Calculated properties

Q: What does HISS give for HgScAu (space group Cmcm)?
A: The density of electronic states g(E) within roughly 0.4 eV on either side of the Fermi level is 0.400 states/eV per atom and the total energy with respect to the P6̄2m structure is -11.45 meV per atom.

Task: estimate the PBEsol result for ordered La₄PtSeTe₀.₅S₁.₅ (space group C2/m) ((100) biaxial strain, ε = -1.5%).
Answer: density of electronic states g(E) within roughly 0.4 eV on either side of the Fermi level 0.614 states/eV per atom, E_strain 6.980 meV per atom and mean in-plane stress σ∥ (positive = tensile) -2.995 GPa

Q: What does LDA give for Ni₂Si (space group Pnma) ((100) biaxial strain, ε = -2.25%)?
A: The density of electronic states g(E) within roughly 0.4 eV on either side of the Fermi level is 0.366 states/eV per atom.

Task: estimate the OFR2 result for Nb₃Mn₅Co₃Ga (space group P3m1).
Answer: density of electronic states g(E) within roughly 0.4 eV on either side of the Fermi level 1.200 states/eV per atom

Task: estimate the r2SCAN result for Nb₆Ti₇ (space group R3̄m) (same cell size and shape as Nb₆Mn₇).
Answer: density of electronic states g(E) within roughly 0.4 eV on either side of the Fermi level 0.922 states/eV per atom

Task: estimate the HSE03 result for PdSe2 (space group Pa-3).
Answer: density of electronic states g(E) within roughly 0.4 eV on either side of the Fermi level 0.503 states/eV per atom

Task: estimate the r2SCAN result for Ta₅WCo₆ (space group Immm) (same cell size and shape as Ta₅WMo₆).
Answer: density of electronic states g(E) within roughly 0.4 eV on either side of the Fermi level 0.508 states/eV per atom, spin polarization near EF 43.40 %, VRH shear modulus G 69.18 GPa, Hill Young's modulus EH 173.3 GPa, highest spin moment of any atom 1.846 μ_B and polycrystalline Poisson's ratio ν (Hill average) 0.253

Task: estimate the rev-vdW-DF2 result for ordered Nb₂MoSi₁.₅Ge₀.₅ (space group Immm).
Answer: density of electronic states g(E) within roughly 0.4 eV on either side of the Fermi level 0.634 states/eV per atom